DFT (r2SCAN) run on Sn at the Ru(0001)/TiN(111) coincidence interface with N-terminated TiN, one solute atom per 1.01 nm², with TiN strained 0.3% and 0.3% to fit a 16:13 surface-cell match at 13.9° rotation (remark: not checked against measurements; an idealized interface, with no sites tried inside the TiN) finished: free-surface segregation energy from a substitutional site in bulk Ru (negative if bound) (solute on the Ru fracture surface) = -2.46 eV
DFT (r2SCAN) run on (21-31) twin boundary in hcp Ru with F solute, areal solute density 1/0.93 nm⁻² (remark: not checked against measurements; the host has moments that may be an artifact) finished: free-surface segregation energy from a substitutional site in bulk Ru (negative if bound) (solute left where the cleavage finds it) = -5.26 eV
DFT (r2SCAN) run on Zn at the coincidence interface of Ru(0001) with O-terminated α-quartz SiO2(0001), one solute atom per 0.82 nm², matched at 13:4 surface cells, rotated by 13.9°, SiO2 strained by -0.9% and -0.9% (remark: not checked against measurements; an idealized interface, with no sites tried inside the SiO2; may depend strongly on the coverage; the fracture surfaces are metastable; the bare oxygen-rich face may have a lower form) finished: free-surface segregation energy from a substitutional site in bulk Ru (negative if bound) (solute on the Ru fracture surface) = -1.33 eV